- Ni6ZnGa5 (P6/mmm): r2SCAN mass per unit volume 7.64 g cm⁻³, formation energy ΔE_cp relative to the most competing phases 41 meV per atom, E_coh 3.98 eV/atom, DOS at the Fermi level 0.46 per eV per atom
- Cs2K2MgIn2As4 (Pccm): r2SCAN mass per unit volume 4.01 g cm⁻³, formation energy ΔE_cp relative to the most competing phases 19 meV per atom, E_coh 2.57 eV/atom
- Cs2PbSe2 (P21/c): r2SCAN+rVV10 mass per unit volume 5.10 g cm⁻³, formation energy ΔE_cp relative to the most competing phases 20 meV per atom, E_coh 3.10 eV/atom
- Bi7Ni4AsO24 (P2/c): HSE06 mass per unit volume 8.27 g cm⁻³, formation energy ΔE_cp relative to the most competing phases 108 meV per atom
- ScYSi (I4/mmm): r2SCAN mass per unit volume 3.91 g cm⁻³, formation energy ΔE_cp relative to the most competing phases -26 meV per atom, E_coh 5.01 eV/atom, DOS at the Fermi level 0.54 per eV per atom
- Cd₇Ag₂₄O₃₂ (I23): r2SCAN mass per unit volume 7.65 g cm⁻³, formation energy ΔE_cp relative to the most competing phases 20 meV per atom, E_coh 3.04 eV/atom, DOS at the Fermi level 0.37 per eV per atom
- SnIrHo (P-62m): r2SCAN mass per unit volume 12.70 g cm⁻³, formation energy ΔE_cp relative to the most competing phases -79 meV per atom, DOS at the Fermi level 0.62 per eV per atom
- GaIn₆GdSe₂₀ (P1): r2SCAN+rVV10 mass per unit volume 5.25 g cm⁻³, formation energy ΔE_cp relative to the most competing phases 72 meV per atom, E_coh 3.31 eV/atom
- W₂Ta₂KN₅ (P-6m2): r2SCAN mass per unit volume 12.40 g cm⁻³, formation energy ΔE_cp relative to the most competing phases 45 meV per atom, E_coh 6.54 eV/atom, DOS at the Fermi level 0.05 per eV per atom
- KZr30Ge6Si2N10Te4 (P2/m): r2SCAN mass per unit volume 6.47 g cm⁻³, formation energy ΔE_cp relative to the most competing phases 16 meV per atom, E_coh 6.22 eV/atom, DOS at the Fermi level 0.38 per eV per atom
- MnC2H3PO6·2H2O (P21/c): r2SCAN+U+rVV10 mass per unit volume 2.47 g cm⁻³, formation energy ΔE_cp relative to the most competing phases 94 meV per atom
- CsTh2Al4Si6 (P-3m1): r2SCAN mass per unit volume 4.84 g cm⁻³, E_coh 4.56 eV/atom, DOS at the Fermi level 0.196 per eV per atom